DFT results

ordered Ga₀.₇₅Al₀.₂₅As₀.₂₅Sb₀.₇₅ [#25] by TPSS -> heat of formation -0.18 eV atom⁻¹
Ge₆S₂Se₃Te [#12] by PET-OMat-S (machine-learned potential) -> heat of formation -0.17 eV atom⁻¹
hexagonal perovskite barium nickel trioxide, +1.5% biaxial strain in the (10-10) plane, other dimensions held by r2SCAN+rVV10 -> theoretical lowest direct bandgap 1.716 eV
AlZn₂Rh₄Hf [#123] by PET-MAD-S 1.6 (machine-learned potential) (remark: without LO-TO splitting) -> highest phonon wavenumber at q = 0 (without LO–TO splitting) 303 cm^-1